Simulation summary

1. the transition state of the gas-phase ligand exchange TiBr4 + Ga(CH3)3 → Ti(CH3)Br3 + Ga(CH3)2Br, singlet path, step 1 of 2: ωB97X-D3(BJ) Ga-Br distance (bond that the reaction forms) 2.51 Å, Ga-Br Mayer bond order (bond that the reaction forms) 0.42